Computed values

## InZn₅Sr₂ (space group Cmcm)
r²SCAN results
elastic constant (C44): 19.6 GPa
elastic constant (C55): 30.5 GPa
elastic constant (C66): 21.7 GPa

## CaSiP₂O₈ (space group C2/m)
r²SCAN results
elastic constant (C11): 179 GPa
elastic constant (C12): 89.1 GPa
elastic constant (C13): 34.2 GPa
elastic constant (C22): 352 GPa
elastic constant (C23): 54.8 GPa
elastic constant (C33): 146 GPa

## AgPSe₄ (space group P1̄)
r2SCAN+rVV10 results
elastic constant (C24): 6.0 GPa
elastic constant (C25): -7.0 GPa
elastic constant (C26): -6.8 GPa
elastic constant (C34): 5.2 GPa
elastic constant (C35): -8.8 GPa
elastic constant (C36): -10.0 GPa

## Cd5(BO3)3F (space group Cm)
r²SCAN results
elastic constant (C46): 4.5 GPa

## BeHgSe₂ (space group Pna2₁)
r²SCAN results
elastic constant (C11): 97.4 GPa
elastic constant (C12): 46.8 GPa
elastic constant (C13): 34.3 GPa
elastic constant (C22): 106 GPa
elastic constant (C23): 39.0 GPa
elastic constant (C33): 126 GPa

## VCaBaF₇ (space group P2₁/c)
r2SCAN+U results
elastic constant (C46): -8.5 GPa

## SnY₆Se₂S₃ (space group C2/m)
r²SCAN results
elastic constant (C11): 184 GPa
elastic constant (C12): 29.8 GPa
elastic constant (C13): 33.7 GPa
elastic constant (C22): 137 GPa
elastic constant (C23): 77.3 GPa
elastic constant (C33): 138 GPa

## In₈ZnLa₂ (space group P4/mmm)
r²SCAN results
elastic constant (C11): 80.4 GPa
elastic constant (C12): 34.7 GPa
elastic constant (C13): 42.4 GPa
elastic constant (C33): 84.0 GPa
elastic constant (C44): 21.4 GPa
elastic constant (C66): 27.5 GPa